Simulation summary

Crystal  Symmetry  System  Theory  Remark  Result
La2 Li2 Si3  Cmcm, no. 63  at the r2SCAN equilibrium geometry, lattice constants ordered a < c < b  r2SCAN + spin-orbit coupling  -  ρλ along the a axis at constant λ 69.3 ×10⁻¹⁶ Ω m²; (ρ₀λ)_b, constant mean free path 164 ×10⁻¹⁶ Ω m²; resistivity–mean free path product for transport along c, constant-λ approximation 67.2 ×10⁻¹⁶ Ω m²; resistivity times electron mean free path (same λ for all states, from the directional mean of the conductivity) 84.7 ×10⁻¹⁶ Ω m²
N_O+F near the a-SiO₂/a-InGaZnO₄ interface (model 2)  -  3.5 Å from interface 1 on the amorphous InGaZnO₄ side  r2SCAN  one site in one model; a metastable level in HSE06; the glass itself may hold the carrier; includes a wider rearrangement of the stack; an unsure charge correction; the same calculation in HSE06 missed its lab check  ε(+2/+1) − E_VBM, a-InGaZnO₄ 1.02 eV
amorphous In-Zn oxide (In:Zn = 5:1)  -  O atom (of a hydroxyl; neighbours In at 2.25 Å (which has 6 O), In at 2.25 Å (6 O), In at 2.45 Å (5 O); H at 0.987 Å; 0.99 Å from the defect) at an O vacancy holding two H (charge +2; as one H on metal and a hydroxyl; the missing O was bonded to 3 In; nearest metals In at 2.1 Å, In at 2.1 Å, In at 2.3 Å, In at 3.4 Å and In at 3.6 Å)  HSE06 on r2SCAN geometries  such values missed their lab check; a learned potential made the glass; includes a lasting rearrangement of the glass  ¹⁷O quadrupolar coupling constant C_Q -5.67 MHz; quadrupolar asymmetry parameter ηQ 0.86
amorphous In-Ga-Zn oxide (In:Ga:Zn = 3:1:2)  -  Zn atom (bonded to 4 O at 1.90 to 2.04 Å), defect-free, quenched sample 7  LAK on r2SCAN geometries  such values missed their lab check; a learned potential made the glass  ⁶⁷Zn quadrupole coupling constant (C_Q) 15.1 MHz
the reaction BBB* → B2* + B* on Ir(111)  -  -  RPBE//rev-vdW-DF2  not checked against measurements  reaction energy E_rxn, non-interacting separate adsorbates -0.06 eV
gas-phase reaction CrF → Cr + F  -  -  ωB97M(2)//PBE0-D3(BJ)  -  bond dissociation enthalpy, ΔH_298 487.2 kJ mol⁻¹
hydroxylated α-Al2O3(0001), with 15.3 bridging OH per nm²  -  Zr atom (bonded to 4 N, and to O of the surface) of intact adsorbed Zr(NMe2)4, coverage 0.73 per nm²  HSE06 ΔSCF on r2SCAN+rVV10 geometries  not checked against measurements; less sure for a transition metal in a compound  core-level Zr 3d5/2 binding-energy shift (relative to Zr bonded to 4 N in gaseous Zr(NMe2)4) -0.40 eV
Si  Fd3̄m, no. 227  ordered alloy formed by replacing 1 out of every 16 Si atoms with Ge, F4̄3m Si₁₅Ge cell, zero net charge, (111)[112̄] shear deformation with all other strains free to relax  r2SCAN  -  normal strain εn across the shear plane at γ = 1.4% 0.0 %; normal strain εn across the shear plane at γ = 3.5% 0.0 %; normal strain εn across the shear plane at γ = 7% 0.1 %; normal strain εn across the shear plane at γ = 10.5% 0.1 %; normal strain εn across the shear plane at γ = 14% 0.2 %; normal strain εn across the shear plane at γ = 17.5% 0.1 %